{"compound": "near-interface hydrogen interstitial in SiO2/4H-SiC(11-20)", "system": "0.1 Å from interface 1 in a-SiO2, bonded to 1 C for q = +1 and to 2 Si for q = -1", "method": "HSE06", "remark": "one site in one model; this method missed its lab check; includes rebonding", "fixed-geometry 0 → +1 level above the valence-band edge of 4H-SiC [eV]": -0.06, "lattice relaxation energy following the vertical 0 → +1 transition [eV]": 2.07, "mass-weighted structural difference between the equilibrium geometries in charge states +1 and 0 [amu^½ Å]": 6.7}
{"compound": "tetragonal-phase (P4mm) PbZr0.5Ti0.5O3(001) with LaO-terminated LaNiO3(001) top and bottom contacts shorted together", "system": "17 metal-cation planes, (Zr,Ti)O2-ended, ordered alloy, cubic perovskite LaNiO3 coherently strained to the film, abrupt and single-domain", "method": "PBEsol on r²SCAN+rVV10 geometries", "remark": "not checked against measurements; the electrode is strained by up to 5.1%; sensitive to spin; carriers spilled into the film in r2SCAN+rVV10, so barriers and fields reflect a pinned band edge, not the interface", "electric field across the film thickness (negative when opposing the polarisation) [MV/cm]": -5.0}
{"compound": "interstitial H in amorphous Al-Sn-Zn-O with an Al:Sn:Zn atomic ratio of 1:2:4", "system": "1-Sn environment, 3-site mean", "method": "HSE06", "remark": "a learned potential made the glass; not checked against measurements; in r2SCAN it would probably ionise first at some sites", "lowest barrier for a single H hop between metal atoms, charge state -1 [eV]": 0.85}
{"compound": "cubic zinc selenide", "system": "Se monovacancy, total magnetization (μB): 1 for q = +1, 0 for q = 0", "method": "r²SCAN", "remark": "one charge is never the lowest (negative U); one vibration describes it poorly; from an extrapolated curve; such barriers missed their lab check, and real ones can be far lower", "electron capture barrier E_b (classical, CCD, initial charge state q = +1) [eV]": 0.00, "Marcus barrier for electron capture in charge state +1 [eV]": 0.00, "hole capture barrier E_b (classical, CCD, initial charge state q = 0) [eV]": 0.12, "nonradiative hole capture barrier in the Marcus approximation, charge state 0 before capture [eV]": 0.08}
{"compound": "interstitial H in amorphous In-Sn-Zn-O with an In:Sn:Zn atomic ratio of 4:1:1", "system": "realization no. 4 of the 150-atom cell", "method": "HISS + transition-state theory with r²SCAN prefactors", "remark": "a learned potential made the glass; the activation energy is too high, to judge by measurements on In-Ga-Zn oxides", "log10 diffusion coefficient (cm²/s) of the defect with charge +1 at T = 100 °C": -17.6, "log10 diffusion coefficient (cm²/s) of the defect with charge +1 at T = 200 °C": -14.2, "log10 diffusion coefficient (cm²/s) of the defect with charge +1 at T = 300 °C": -12.0, "log10 diffusion coefficient (cm²/s) of the defect with charge +1 at T = 400 °C": -10.5}
{"compound": "additional Cl atom in a-Ti37Al27C36", "system": "averaged over cells, tunneling neglected", "method": "r²SCAN + harmonic transition-state theory", "remark": "not checked against measurements; a site's energy may be too low, if the glass itself settled; a most stable site has a host atom moved to another place, and a lower one may have been missed; mostly host atoms move at a saddle, so the prefactor is poor; the glass itself settled at a site, which makes this unsure; for H in metallic glasses such barriers are mostly above the measured ones; a learned potential made the glass; may be off by several orders of magnitude", "log10 of the diffusion coefficient in m²/s at 25 °C": -52.4, "log10 of the diffusion coefficient in m²/s at 100 °C": -43.2, "log10 of the diffusion coefficient in m²/s at 400 °C": -27.1}
{"compound": "low-cristobalite SiO2(101) (single-silanol coverage: 4.9 nm⁻²)", "system": "band of the symmetric In-C stretch of CH3 bonded to In (one mode per cell) at the reacting site after the step O-SiMe3* + InMe3 → O-InMe2* + SiMe4 (earlier: SiMe3(NMe2) binds at O-H and loses NMe2 as HNMe2), 1.6 nm² per periodic cell", "method": "PBEsol", "remark": "not checked against measurements; another conformer than in r2SCAN+rVV10; the product may have lower forms; less sure, as it couples to atoms that were held", "surface-normal component of the infrared intensity per cell [km/mol]": 4.7}
{"compound": "Si-O bond cleavage in Si(C(CH3)3)(OH)2-OSiH3 by HF2⁻ in aqueous solution (low-k film or silane monolayer cluster model)", "system": "plus 3 explicit H2O, etchant conc. 1 M, proceeding associatively", "method": "B3LYP-D4/C-PCM", "remark": "this method missed its lab check", "Gibbs free energy rise ΔG (25 °C, between the two barrier-defining points of ωB97M-V) [kJ/mol]": 80.4}
{"compound": "a 6-layer stack of MoS2 in AbA CaC BcB CaC AbA BcB stacking", "system": "sites lettered from the bottom, anions in capitals", "method": "optB86b-vdW", "remark": "not checked against measurements; this method probably binds layers somewhat too strongly", "interlayer binding energy E_b per interface [meV/Å²]": 25.23}
{"compound": "wurtzite zinc oxide", "space_group": "P6_3mc, #186", "system": "O monovacancy neighboring a Si-on-Zn substitution, total magnetization (μB): 1 for q = +3, 0 for q = +2", "method": "r²SCAN + one-dimensional multiphonon theory with HSE06 coupling", "remark": "one charge is never the lowest (negative U); the pair isn't bound at some charges; from an extrapolated curve; near or past the s-wave limit, so it only shows fast capture; such values missed their lab check badly, and real capture can be far faster", "direct multiphonon-emission cross section for conduction-band electron capture at 300 K, q = +3 [cm²]": 1.1e-11}
{"compound": "W", "space_group": "Im-3m", "system": "solute Ag on the (110) surface, unreconstructed, with the step along [1-11], on the vicinal (5 4 -1) surface with terraces 11.6 Å wide, one Ag per 8.2 Å of step, with Ag in place of a top-layer W atom at the step's foot", "method": "PBEsol", "Δz above the unrelaxed step-edge atoms [angstrom]": -1.79, "lateral offset from the unrelaxed step edge toward the lower terrace [angstrom]": 1.58, "closest Ag-W contact [angstrom]": 2.69}
{"compound": "shorted capacitor of monoclinic (P21/c) ZrO2 (001) between Ni(001) electrodes", "system": "8 cation planes, film clamped to the polar phase's lattice, twofold axis a along the polar phase's long axis, fcc Ni strained to the film, abrupt single-domain model", "method": "PBEsol on r²SCAN+rVV10 geometries", "remark": "not checked against measurements", "energy difference ΔE with respect to the equivalent polar-film capacitor [meV per formula unit]": -68, "ΔE_interfaces+field relative to the polar capacitor [J/m²]": -0.22}
{"compound": "B on Si's site with added H near the interface of HfO2 on Si(001)", "system": "3.1 Å into the Si from interface 1, the upper (001) face of Si against HfO2", "method": "HSE06", "remark": "one site in one model; the passivant doesn't stay bonded at the defect", "net spin polarization N↑ − N↓ in charge state -2 [Bohr magnetons]": 0.00}
{"compound": "NbSi2", "space_group": "P6222", "system": "interstitial H, under 1 bar of H2, if no compound forms", "method": "r²SCAN+rVV10 on rescaled r²SCAN geometries", "remark": "not checked against measurements", "log₁₀ c_eq (dissolved H atoms per host atom, T = 100 °C)": -13.9, "log₁₀ c_eq (dissolved H atoms per host atom, T = 400 °C)": -9.3, "log₁₀ c_eq (dissolved H atoms per host atom, T = 800 °C)": -7.2}
{"compound": "SiH3Cl on NiSi(111) (Ni/Si termination) precovered by N,N′-diisopropylacetamidinate at 1.3 per nm²", "system": "1.54 nm² cell, iPr-amd: N,N'-diisopropylacetamidinate", "method": "optB88-vdW//rev-vdW-DF2", "remark": "the same calculation in rev-vdW-DF2 missed its lab check on clean surfaces; an adsorbed state may be short-lived", "adsorption energy, with more negative values meaning stronger binding [eV]": -0.60}
{"compound": "Ta2C", "space_group": "P-3m1", "system": "Cd on C's site, rich limits set by the pure elements or spontaneous vacancies, ignoring other compounds", "method": "optB86b-vdW on r²SCAN geometries", "remark": "not checked against measurements", "heat of solution of bulk cadmium at the Ta-rich limit [eV]": 7.27, "heat of solution of bulk cadmium at the C-rich limit [eV]": 9.26}
{"compound": "Ta2N", "space_group": "P-31m", "system": "Cd on Ta's site, rich limits set by the pure elements or spontaneous vacancies, ignoring other compounds", "method": "r²SCAN", "remark": "not checked against measurements", "heat of solution of bulk cadmium at the Ta-rich limit [eV]": 3.30, "heat of solution of bulk cadmium at the N-rich limit [eV]": 1.76}
{"compound": "hydroxylated (0001) surface of α-Al2O3 with a bridging OH density of 15.3 nm⁻²", "system": "C atom (in a molecule with no bond to the surface; bonded to H, 2 C and Hf; one of 8 alike) of intact adsorbed Hf(MeCp)2Me(OMe), surface coverage 0.73 nm⁻²", "method": "r²SCAN ΔSCF on r²SCAN+rVV10 geometries", "remark": "not checked against measurements", "core-level C 1s binding-energy shift (relative to C bonded to H, 2 C and Hf in gaseous Hf(MeCp)2Me(OMe), a mean over 8 such atoms) [eV]": -0.78, "initial-state part of the C 1s shift (relative to C bonded to H, 2 C and Hf in gaseous Hf(MeCp)2Me(OMe), a mean over 8 such atoms) [eV]": -0.12, "final-state (screening) part of the C 1s shift (relative to C bonded to H, 2 C and Hf in gaseous Hf(MeCp)2Me(OMe), a mean over 8 such atoms) [eV]": -0.66}
{"compound": "decomposition of adsorbed Mo(CH2CHCHCH2)3 to adsorbed Mo(CH2CHCHCH2)2 and adsorbed CH2CHCHCH2 on Mo(110) with 11.4 preadsorbed O atoms per nm²", "system": "slab cell with a surface area of 1.75 nm²", "method": "RPBE//rev-vdW-DF2", "remark": "the layer has a lower arrangement that the search missed; the barrier may be far too high, as the path may not begin at the reactant's lowest pose; the layer rearranges into a higher form than its reference, and a lower one may exist; only an estimate, as no saddle converged", "activation energy from the adsorbed reactant [eV]": 2.02}
{"compound": "Cl dopant at the O site of amorphous In-Ga-O with cation ratio In:Ga = 3:1", "system": "O site, d(O–Ga) = 1.89, 1.98 Å and d(O–In) = 2.15, 2.45 Å in the defect-free cell, E_F = E_CBM, chemical potentials from ½Cl2 and ½O2", "method": "r²SCAN", "remark": "a learned potential made the glass; not checked against measurements; one site in one model; includes a lasting rearrangement of the glass", "E_form, charge state +1 [eV]": 1.68}
{"compound": "a-InGaO (In:Ga = 1:1)", "system": "Ga atom (bonded to 5 O; 2.32 Å from the defect) at interstitial H (charge -1; as a hydroxyl; nearest metals Ga at 2.3 Å, Ga at 2.6 Å, In at 2.6 Å, In at 2.9 Å and Ga at 3.1 Å)", "method": "HSE06 on r²SCAN geometries", "remark": "such values missed their lab check; a learned potential made the glass; metals trap two of the electrons, and in HSE06 such forms are almost never as stable as charge +1; includes a lasting rearrangement of the glass", "⁷¹Ga QCC (C_Q) [MHz]": -31.4}
{"compound": "interstitial H in amorphous In-Ga-Sn-O with an In:Ga:Sn atomic ratio of 1:1:1", "system": "q = -1, H–Ga = 1.71 Å, H–Sn = 1.83 Å, nearest O at 2.33 Å from H", "method": "r²SCAN", "remark": "a learned potential made the glass; this method's wavenumbers just missed their lab check", "ω_max of H (harmonic) [1/cm]": 1813, "QTAIM charge of H [e]": -0.46}
{"compound": "germanium nitride", "space_group": "P6_3/m, #176", "system": "isostructural with β-Si3N4, shear plane (0001), shear direction [-12-10], remaining stresses relaxed", "method": "r²SCAN", "volumetric strain at a shear strain of 21% [%]": -1.9, "volumetric strain at a shear strain of 24.5% [%]": -2.8, "volumetric strain at a shear strain of 24.9% [%]": -3.0}
{"compound": "the gas-phase ligand exchange TiH3Cl + AlH3 → TiH4 + AlH2Cl", "method": "ωB97X-D3(BJ)", "Ti-H distance (new bond, first product) [angstrom]": 1.69, "Ti–H Mayer bond order in the first product (new bond)": 0.97, "first product's Hirshfeld charge on titanium [e]": 0.57, "new Al–Cl bond length in the second product [angstrom]": 2.10, "Mayer bond order between the newly bonded Al and Cl atoms in the second product": 1.18, "Hirshfeld charge on Al in the second product [e]": 0.52}